Crystal; Space group; System; Method; Remark; Result
PtAl2 (platinum dialuminide); Fm-3m, cubic; fluorite structure, P = −2 GPa, (001)[110] shear, remaining stress components relaxed, shear stress and strain measured from the hydrostatically stretched reference; RPBE; -; "true stress in shear at 1.4% strain 0.62 GPa; true stress in shear at 3.5% strain 1.46 GPa; true stress in shear at 7% strain 2.97 GPa; true stress in shear at 10.5% strain 4.37 GPa"
NiSi2 (nickel disilicide); Fm-3m, cubic; fluorite, sheared on the (001) plane in the [110] direction, all other stresses relaxed to zero; DFT-PBEsol; -; "true stress in shear at 21% strain 13.0 GPa; true stress in shear at 24.5% strain 14.9 GPa; true stress in shear at 28% strain 16.4 GPa"
TaAl3; I4/mmm; D022 structure, under a constant hydrostatic pressure of 4 GPa, in shear on (001) along [010], other stresses relaxed, stress and strain counted from the hydrostatic state; DFT (r2SCAN); -; "true stress in shear at 1.4% strain 1.79 GPa; true stress in shear at 3.5% strain 4.43 GPa; true stress in shear at 7% strain 8.64 GPa; true stress in shear at 10.5% strain 12.4 GPa; true stress in shear at 14% strain 15.7 GPa; true stress in shear at 17.5% strain 18.2 GPa"
MgAl2O4 (magnesium aluminum oxide); Fd-3m, cubic; spinel, (111)[1-10] shear, all other stress components relaxed; RPBE; past the first instability in r2SCAN; "true stress in shear at 28% strain 12.2 GPa; true stress in shear at 31.5% strain 13.3 GPa; true stress in shear at 35% strain 14.1 GPa; true stress in shear at 38.5% strain 14.7 GPa; true stress in shear at 40.3% strain 14.7 GPa; true stress in shear at 42% strain 14.7 GPa"